First-principles data

Zn3BeS3Se (11-20) (R3m), 9.4 Å thin film by DFT (LDA) -> ionization potential 6.0 eV
PdTiSi2 (P2_1/m) by DFT-PBEsol -> energy of formation -0.6 eV per atom